r²SCAN predicts that La2Pt4Al5 (space group Fmmm, No. 69) has a permittivity at 633 nm (ε1) of 0.15 and a permittivity at 633 nm (ε2) of 18.

r²SCAN gives Hf2Ni2Rh4C (space group I4/mmm) a permittivity at 633 nm (ε1) of 14 and a permittivity at 633 nm (ε2) of 32.